Computed values

bare (110) face of tungsten, MoCl5 adsorbed on a full inhibitor layer of pyrrole (bound by pyrrole → C4H4N* + ½ H2; 4.7 per nm²), surface cell area 1.48 nm² | transition-state theory on r2SCAN+rVV10 (remark: not checked against measurements; each molecule is taken to wait as the bound ion; the adsorbed precursor is ionized, so this holds only at about one per cell; with estimated vibrations) | Arrhenius activation energy for molecular desorption (400 °C) 2.35 eV | log10 of the desorption prefactor of the molecularly adsorbed species in s⁻¹ at 400 °C 16.8 | log10 of the first-order rate constant for molecular desorption in s⁻¹ at 250 °C -5.8 | log10 of the first-order rate constant for molecular desorption in s⁻¹ at 400 °C -0.7 | log10 of the first-order rate constant for molecular desorption in s⁻¹ at 550 °C 2.5
SiOCH, modeled as methylated amorphous SiO₂ with 2.8 Si-CH₃ and 1.4 OH per nm², triethylaluminium adsorbed, surface cell area 1.45 nm² | transition-state theory on HSE06-D3(BJ)//r2SCAN+rVV10 (remark: not checked against measurements; one patch of a glass that a learned potential made; the slab may have a lower form) | Arrhenius activation energy for molecular desorption (250 °C) 1.05 eV | log10 of the first-order rate constant for molecular desorption in s⁻¹ at 150 °C 6.6 | log10 of the first-order rate constant for molecular desorption in s⁻¹ at 250 °C 9.1 | log10 of the first-order rate constant for molecular desorption in s⁻¹ at 350 °C 10.7 | log10 of the first-order rate constant for molecular desorption in s⁻¹ at 450 °C 11.8